| formula | symmetry | system | theory | remark | result |
|---|---|---|---|---|---|
| ZnInAsTe | Pmn21 | - | DD-r2SCANH with spin-orbit coupling | - | smallest vertical gap relative to the band gap E_g, both from DD-r2SCANH 0.00 eV |
| Sr7Cd4As4Te5 | R-3m | (0001) surface | r2SCAN+rVV10 | - | E_surf 0.7 J/m^2 |
| Y6Ge2SiS14 | P3 | - | r²SCAN | - | volumetric mass density 3.93 g/cc; signed distance to the hull of all other phases (positive above) 26 meV/atom; cohesive energy of the solid 5.14 eV/atom |
| Na23In(CN2)12 | Cm | - | r²SCAN | - | volumetric mass density 2.37 g/cc; signed distance to the hull of all other phases (positive above) 24 meV/atom; cohesive energy of the solid 4.43 eV/atom |
| V9S16 | C2/m | - | r²SCAN | the magnetic order is undecided | maximum local moment m_max 1.60 μB; magnetic polarization J 0.27 T; absolute spin polarisation at the Fermi level 100 %; ferromagnetic stabilization energy relative to the lowest competing magnetic order 3 meV per magnetic atom |
| WP | I4_1md | (001) surface | r²SCAN | - | E_surf 1.9 J/m^2 |
| Hf2Zn2GeSi | I4mm | - | r²SCAN | - | E_form -0.5 eV/atom |
| RbKPdTeO5 | P21/m | - | HSE | - | calculated smallest direct gap 3.54 eV |